First-principles data

* the reaction cyclo[C(CHCH3)CHCH(O)CHCH]* → cyclo[C(CCH3)CHCH(O)CHCH]* + H* on Ru(10-11): harmonic transition-state theory on r2SCAN+rVV10//rev-vdW-DF2 (remark: the same calculation in rev-vdW-DF2 missed its lab check on barriers) log10(kf/s⁻¹) at 200 °C 9.5, log10(kf/s⁻¹) at 300 °C 10.2, log10(kf/s⁻¹) at 400 °C 10.6, lg(k_rev/s⁻¹) at 300 °C, site-normalised, unit coverages 6.6
* step Al(CH3CH(CH2)CH3)F2* → AlF2* + CH3CH(CH2)CH3* on the Al/Ir-terminated IrAl(110) surface: harmonic transition-state theory on optB88-vdW//rev-vdW-DF2 (remark: the same calculation in rev-vdW-DF2 missed its lab check on barriers; an earlier saddle may be higher; no saddle was found on the path) log10(kf/s⁻¹) at 200 °C 8.1, log10(kf/s⁻¹) at 300 °C 9.1, log10(kf/s⁻¹) at 400 °C 9.8, lg(k_rev/s⁻¹) at 300 °C, site-normalised, unit coverages 8.3, log10 of the reactive sticking probability at 300 °C 0.0
* elementary step COOH* + * → CO* + OH* on Ir(111): harmonic transition-state theory on r2SCAN+rVV10//rev-vdW-DF2 (remark: the same calculation in rev-vdW-DF2 missed its lab check on barriers) log10(kf/s⁻¹) at 200 °C 8.5, log10(kf/s⁻¹) at 300 °C 9.4, log10(kf/s⁻¹) at 400 °C 10.0, lg(k_rev/s⁻¹) at 300 °C, site-normalised, unit coverages 5.5
* the reaction Rh(C2H4)2(Cp)* → Rh(cyclo[CCHCHCHCH])(C2H4)2* + H* on Rh(111) precovered with 1.3 (Cp) per nm², 1.57 nm² cell: harmonic transition-state theory on optB88-vdW//rev-vdW-DF2 (remark: the same calculation in rev-vdW-DF2 missed its lab check on clean surfaces' barriers; may be too fast, as any rise to the separated fragments isn't counted) log10(kf/s⁻¹) at 200 °C 8.8, log10(kf/s⁻¹) at 300 °C 9.6, log10(kf/s⁻¹) at 400 °C 10.1